| crystal | theory | remark | hopping barrier on the upper terrace [eV] | hopping barrier along the step's foot [eV] | barrier for descending the step by a hop, from its upper edge [eV] | Ehrlich-Schwoebel barrier by a hop (descent saddle less terrace saddle) [eV] | barrier for descending the step by exchange, from its upper edge [eV] | Ehrlich-Schwoebel barrier by exchange (descent saddle less terrace saddle) [eV] |
|---|---|---|---|---|---|---|---|---|
| a single Co adatom at a B step (with a triangular microfacet) of Cu(111) | DFT-PBEsol | the same calculation in r2SCAN+rVV10 missed its lab check on barriers | 0.056 | 0.353 | 0.691 | 0.619 | 0.094 | 0.022 |
| isolated Rh adatom at a close-packed step edge of Ir(100) | DFT-PBEsol | the same calculation in r2SCAN+rVV10 missed its lab check on barriers | 1.041 | 0.945 | 1.451 | 0.364 | 1.599 | 0.513 |
| one adsorbed Ru atom at an A-type step (square, {100}-like step face) on Ru(0001) | RPBE | the same calculation in r2SCAN+rVV10 missed its lab check on barriers | 0.610 | 1.068 | 0.918 | 0.405 | 0.560 | 0.047 |
| a single Al adatom at an A step (with a square microfacet), with Si in every second site of its edge, of Al(111) | RPBE | the same calculation in r2SCAN+rVV10 missed its lab check on barriers; the adatom is metastable, as it's lower once it enters or rearranges the surface; the added element's arrangement is assumed | 0.056 | 0.435 | 0.330 | 0.116 | 0.026 | -0.189 |